First-principles data

| Crystal | Space group | System | Method | Ratio of the maximum n-type power factor along the best axis to the worst-axis power factor at the same carrier concentration (AMSET, 300 K) | Peak dimensionless figure of merit for electron carriers at 300 K with an assumed phonon thermal conductivity κ$_{ph}$ | Conduction-band deformation potential [eV] | ε$_{∞}$ (AMSET input) | Static dielectric constant ε$_{s}$ (AMSET input) |
|---|---|---|---|---|---|---|---|---|
| TiGeO$_{4}$ | Cmmm, no. 65 | temperature: 300, carriers: electrons, doping: 19 | r²SCAN | 1.9 | 0.19 | 1.8 | 5.4 | 62.0 |